We ran r²SCAN on Mg2NiCd (space group Fm-3m) and found that its density of states N(E) averaged over approximately E<sub>F</sub> ± 0.2 eV is 0.384 states/eV per atom, its mean carrier speed at the Fermi energy is 8.708 10⁵ m/s, its G<sub>VRH</sub> is 29.10 GPa, its Hill Young's modulus E<sub>H</sub> is 76.99 GPa, its C11 is 86.52 GPa and its C12 is 65.34 GPa. When C<sub>4</sub>H<sub>4</sub>N<sub>2</sub>O<sub>3</sub> (space group P-1, #2) (under an applied pressure of 3 GPa) is calculated with DD-r²SCANH, the calculated smallest direct gap is 5.065 eV. We ran r²SCAN on ZnSb<sub>2</sub>SeSCl<sub>2</sub> (space group Cm, #8) and found that its strong-absorption edge at α = 10 × 10⁴ cm⁻¹ is 2.354 eV, its reflectance R at λ = 589 nm is 28.85 %, its n at 589 nm is 3.316, its imaginary part of the refractive index at 589 nm is 0.113, its n at 193 nm is 1.475 and its imaginary part of the refractive index at 193 nm is 1.766. We ran PBEsol on Co<sub>2</sub>CrGaO<sub>6</sub> (space group R3, #146) ((0001) biaxial strain, ε = -1.6%) and found that its calculated VBM–CBM gap is 0.30 eV. We ran MACE-MPA-0 (machine-learned potential) on TiSnPtTe<sub>6</sub> (space group Cm, #8) and found that its volume is 31.1 A^3/atom. When C<sub>10</sub>H<sub>6</sub>Cl<sub>2</sub>N<sub>2</sub>S<sub>2</sub> (space group P-1, #2) (under an applied pressure of 4 GPa) is calculated with PBEsol+D3(BJ), the electron effective mass is 0.66 mₑ. When HfNbSi2C4 (space group P3m1) is calculated with HSE06 (remark: doubtful: it includes the strain energy of another functional's geometry), the E<sub>f</sub> is -0.05 eV atom⁻¹. When Sr<sub>3</sub>Ag<sub>2</sub>Zn<sub>2</sub>As<sub>4</sub> (space group P-3m1, #164) is calculated with r²SCAN, the E<sub>f</sub> is -0.85 eV atom⁻¹. We ran sX-LDA on Si<sub>2</sub>CP<sub>4</sub> (space group Aea2, #41) (applied [010]–[100] shear of +1.8%) and found that its calculated VBM–CBM gap is 0.20 eV. We ran HSE12s on NiPdIn2 (space group Pmmm) (P4/mmm order) and found that its density of states N(E) averaged over approximately E<sub>F</sub> ± 0.4 eV is 0.288 states/eV per atom. We ran HSE06 on PdPtSi<sub>2</sub> (space group P4mm, #99) (-1% axial strain in the [100] direction) and found that its density of states N(E) averaged over approximately E<sub>F</sub> ± 0.2 eV is 0.133 states/eV per atom, its energy difference ΔE with respect to the unstrained lattice is 0.173 meV atom⁻¹ and its stress along the uniaxial loading direction (positive for tension) is -0.459 GPa. We ran PBEsol on cubic Laves phase PuAl<sub>2</sub> (remark: not the ground state) and found that its bulk modulus is 80 GPa. We ran PET-OMAD-S (machine-learned potential) on Al5As7GaIn (space group R3m) and found that its bulk modulus is 64 GPa. We ran vdW-DF2 on LuNb<sub>2</sub>Al<sub>4</sub> (space group I4/mmm, #139) ((001) biaxial strain, ε = +2%) and found that its volume is 19.5 A^3/atom. We ran PBEsol on pyrochlore Lu2V2O7 (space group Fd-3m) (at 6 GPa) (remark: doubtful: the average over energy may be far from the value at the Fermi level itself, and can even change the other way) and found that its density of states N(E) averaged over approximately E<sub>F</sub> ± 0.4 eV is 0.475 states/eV per atom. When Cd<sub>3</sub>Sn<sub>2</sub>Se<sub>3</sub>TeS (space group Cm, #8) is calculated with HSE06, the crystallographic density D<sub>x</sub> is 5.238 g/cm3, the avg. NN distance r<sub>NN</sub> is 2.670 Å, the a is 21.25 Å, the cell length b is 4.428 Å, the c is 6.577 Å and the β angle of the conventional unit cell is 95.70 °.